Simulation summary

When Mn on Si's site in beta-Si3N4 (space group P63/m) (net spin 2 μB at charge +1 and 3 μB at charge 0) is calculated with DD-r2SCAN (remark: such barriers missed their lab check, and real ones can be far lower), the Marcus barrier for hole capture in charge state 0 is 0.00 eV.
When a single gas-phase pair of neutral Be and Hf atoms (lowest electronic state found, relative to the separate atoms) is calculated with scalar-relativistic Hartree-Fock (remark: not checked against measurements), the energy relative to the separated atoms at R = 0.45 Å is 636.2 eV, the energy relative to the separated atoms at R = 0.5 Å is 464.7 eV and the energy relative to the separated atoms at R = 0.6 Å is 264.0 eV.
When monoclinic (P21/c) Hf0.5Zr0.5O2 with uncompensated vacancies on 3.12% of the O sites (stress-free, one quasi-random Hf16Zr16O62 cell) is calculated with LDA (remark: not checked against measurements), the short lattice constant of the pseudocubic cell is 5.057 Å, the length of the middle pseudocubic axis is 5.167 Å and the longest pseudocubic lattice parameter is 5.202 Å.
We ran optB86b-vdW on bilayer 3R-MoS2 with stacking sequence AbA-BcB from bottom to top (under a vertical pressure of 0.5 GPa, sites lettered from the bottom, anions in capitals) (remark: not checked against measurements) and found that its electrostatic potential difference (vacuum above minus vacuum below) is -67.6 mV, its frequency of the shearing vibration between rigid layers is 24.1 cm-1, its interlayer breathing mode frequency in the rigid-layer approximation is 40.1 cm-1, its energy separation of the two uppermost valence bands at the K point is 73 meV and its ΔV (electrostatic potential averaged over atomic sites, top layer − bottom layer) is -65.4 mV.
We ran r²SCAN on an O atom (bonded to 1 In, 1 Ga and 1 Zn; 3.38 Å from the defect) at an O vacancy (charge 0; the missing O was bonded to 2 In, 1 Ga and 1 Zn; nearest metals Ga at 1.5 Å, Zn at 2.2 Å, In at 2.3 Å, In at 2.8 Å and Ga at 3.3 Å) in amorphous InGaZnO4 (cooled at 270 K/ps) (remark: such values missed their lab check; a learned potential made the glass) and found that its ¹⁷O C_Q is 5.24 MHz and its electric-field-gradient (EFG) asymmetry η is 0.39.
When D0a MoNi3 (with the a axis shorter than b) is calculated with r²SCAN, the a is 4.1975 Å, the cell parameter along the b axis is 4.9759 Å and the lattice constant c is 4.4196 Å. As measured, MoNi3 (Pmmn) has a = 5.06 Å (oP8, on the paper's own axes).
When an O atom (neighbours Zn at 1.95 Å (which has 4 O), Zn at 1.99 Å (5 O), Zn at 2.05 Å (4 O), In at 2.31 Å (5 O); H at 2.22 Å; 2.22 Å from the defect) at interstitial H (charge 0; as H on metal; nearest metals Zn at 1.8 Å, Zn at 2.0 Å, In at 2.3 Å, In at 3.0 Å and Zn at 3.1 Å) in amorphous In-Zn mixed oxide with a molar In-to-Zn ratio of 1:3 is calculated with r²SCAN (remark: a learned potential made the glass; the structure isn't a minimum in HSE06; this form is never the stable one in HSE06), the integrated s spin density within the atom's PAW sphere is 0.006 electrons and the atomic p spin population (PAW sphere) is 0.138 electrons.
We ran ωB97X-D3(BJ) on gaseous Ir(OMe)⁺ (quartet, cation of: methoxoiridium) and found that its d(Ir–O) is 1.819 Å.
We ran r2SCAN with HSE06 band edges on a Zn atom occupying a Sc lattice site (Zn_Sc) in ordered Sc0.125Al0.875N (space group Cm, No. 8) (an ordered alloy) (remark: a further charge may be stable; this method missed its lab check) and found that its highest stable defect charge state is 0.00 e and its lower end of the stable charge-state range is -1 e.
We ran r2SCAN+rVV10 on O2 on the monoclinic HfO2(-111) facet, hydroxylated with 2.3 terminal and 2.3 bridging OH per nm² and carrying 2.3 H2O per nm² (coverage 0.76 per nm², intact) and found that its shortest bond from adsorbate O to surface Hf is 2.82 Å and its largest change in O–O bond distance upon adsorption is 0.000 Å.
We ran ωB97X-D3(BJ) on the transition state of the gas-phase reaction RuO4 + HOSiH2OSiH2OH → RuO3(OSiH2OSiH2OH)(OH) (singlet path; second reactant: a molecular model of a pair of neighbouring silanols; surface modeled: silica) and found that its absolute frequency of the imaginary mode is 1068 cm-1 and its Hirshfeld fragment charge (first reactant) is 0.15 e.
We ran GGA-PBEsol on Pd migration by the vacancy mechanism in Au (space group Fm-3m) (path: the lowest for long-range travel, on Au's site, paired with a vacancy of Au) (remark: a rival form or path lies close; this method missed its lab check) and found that its lowest eigenvalue of the saddle-point elastic dipole tensor relative to the orientation-averaged ground state (positive for lattice expansion) is 1.3 eV, its ΔP2 (ΔP1 ≤ ΔP2 ≤ ΔP3), principal values of the saddle-point elastic dipole minus the orientation-averaged ground-state dipole, positive = expansive is 1.3 eV and its highest principal value of the activation elastic dipole tensor (saddle point minus orientation-averaged ground state, positive for expansion) is 7.3 eV.
We ran PBE0-D3(BJ) on the gas-phase reaction CoCl2(tmeda) → CoCl(tmeda) + Cl (tmeda: tetramethylethylenediamine) and found that its reactant Co-Cl distance to the leaving group is 2.201 Å, its total Wiberg-Mayer bond index to the leaving ligand is 0.48, its relaxed force constant of the bond that breaks is 162 N/m, its Σq_Bader over the atoms of the leaving ligand, reactant state is -0.70 e and its De (frozen fragment geometries) is 468 kJ mol⁻¹.
We ran PBEsol on rescaled r2SCAN geometries on a free-standing 0.44 nm diameter [001] nanowire of platinum silicide (space group Pnma, No. 62) (6 atoms per repeat, as Pt3Si3) (remark: this method missed its lab check on elements' work functions; partly reconstructed from the ideal cut; counted from a Fermi level inside its gap) and found that its electron work function is 4.52 eV.
We ran detailed balance with unit sticking on r2SCAN+rVV10//rev-vdW-DF2 on SiCl2F2 adsorbed on δ-Ni2Si(100) (b < a < c setting) with Ni termination (remark: the same calculation in rev-vdW-DF2 missed its lab check on binding energies) and found that its base-10 logarithm of the desorption rate constant in s⁻¹ at 200 °C is 7.0, its base-10 logarithm of the desorption rate constant in s⁻¹ at 300 °C is 8.6 and its base-10 logarithm of the desorption rate constant in s⁻¹ at 400 °C is 9.7.
We ran DLPNO-CCSD(T)/CBS//B3LYP-D4 plus ωB97M-V/SMD solvation on the aqueous reaction with reactants HF and SiH(OH)(SiH3)2 and products SiHF(SiH3)2 and H2O (undissociated molecules at 1 mol/L in pure water, no explicit solvent) (remark: checked against only a few measurements; the continuum hydrates HF too weakly) and found that its G(products) − G(reactants) at 25 °C is -31.5 kJ mol⁻¹.
We ran PBEsol (partly with r2SCAN force constants) + T-matrix and Boltzmann transport on a Na atom occupying a Sn lattice site (Na_Sn) in rutile tin dioxide (space group P4_2/mnm, No. 136) (charge -3, no free-carrier scattering, averaged over directions) (remark: the same calculation in r2SCAN missed its lab check on dopants that give free carriers; the defect's scattering is probably a little low; the change in the bonds probably reaches beyond the atoms calculated) and found that its lattice thermal conductivity at 300 K for a defect concentration of 1 × 10¹⁷ cm⁻³ is 38.3 W m⁻¹ K⁻¹, its lattice thermal conductivity at 300 K for a defect concentration of 1 × 10¹⁸ cm⁻³ is 38.2 W m⁻¹ K⁻¹, its lattice thermal conductivity (LTC) with 1 × 10^19 defects/cm^3 at T = 300 K is 36.4 W m⁻¹ K⁻¹, its lattice thermal conductivity at 300 K for a defect concentration of 1 × 10²⁰ cm⁻³ is 26.9 W m⁻¹ K⁻¹ and its κ_lat(300 K) at a defect concentration of 1×10²¹ cm⁻³ is 12.3 W m⁻¹ K⁻¹.
When Si–O bond cleavage in Si(OH)3-OAl(OH)2(H2O) (aluminum silicate cluster model) by HF with H3O⁺ in aqueous solution (3 further explicit waters, etchant at 1 mol/L, its parts already together, associative path) is calculated with ωB97M-V/C-PCM//B3LYP-D4 (remark: this method missed its lab check; the metal has fewer neighbors than in many solids, so may react far more easily than its film; the metal may hold too few waters; forms with a further bridge, which can be much lower, were left out), the Gibbs energy of activation at 25 °C taken as the largest increase from the reactants or any preceding minimum is 67.6 kJ mol⁻¹ and the log10 of the per-bond transition state theory rate in s⁻¹ at 25 °C with 1 M preformed etchant complex is 1.0.
When the gas-phase release of a singly charged iodine cation from RuI(CO)3⁺ to form Ru(CO)3 is calculated with ωB97M-V//ωB97X-D3(BJ) (remark: not checked against measurements; includes a large, rough spin-orbit shift), the E_diss at 0 K is 4.95 eV.
We ran r²SCAN on B substituting for Si at the (113) twin boundary in C54 TiSi2 (substituting on the most compressed Si site, one solute atom per 0.72 nm², with a the shortest axis and c the longest) (remark: not checked against measurements) and found that its energy change on moving the solute from a substitutional site in bulk TiSi2 to the segregation site is -1.28 eV.
When Si(NHSiH3)(OSiH3)(OH)-NHSiH3 in water (before any attack on the bond shown by the dash) is calculated with B3LYP-D4/C-PCM, the d(Si–N) for the bond to the leaving group is 1.708 Å.
When O_i in amorphous Ga2O3 (at a site where it rests at charge 0 as a peroxide ion, with O bonded to Ga at 1.92 Å, Ga at 2.08 Å, and O bonded to Ga at 1.89 Å, Ga at 2.10 Å, Fermi level at the conduction band minimum, against ½O2) is calculated with HSE (remark: a learned potential made the glass; not checked against measurements, and a related check on crystals missed; a single hole may be bound too weakly; one site in one model), the E^f (q = -1) is -0.07 eV.
When OH⁻ attack in aqueous solution that breaks the Si–Si bond of SiH-Si at a (111)-type corner of a ten-atom silicon cage passivated with hydrogen (3 further explicit waters, etchant at 1 mol/L, direct path with no adduct) is calculated with r2SCAN-D4/SMD//B3LYP-D4 (remark: this method missed its lab check), the Gibbs energy of activation at 25 °C taken as the largest increase from the reactants or any preceding minimum is 63.3 kJ mol⁻¹ and the log10 of the pseudo-first-order Eyring rate constant per bond in s⁻¹ at 25 °C and 1 mol/L etchant is 1.7.
When the aqueous reaction with reactants Si(CH3)(OSiH3)3 and NH3 and products Si(CH3)(NH2)(OSiH3)2 and SiH3(OH) (undissociated molecules at 1 mol/L in pure water, no explicit solvent) is calculated with LC-ωPBE-D3(BJ)/SMD//B3LYP-D4 (remark: checked against only a few measurements), the G(products) − G(reactants) at 25 °C is 55.3 kJ mol⁻¹.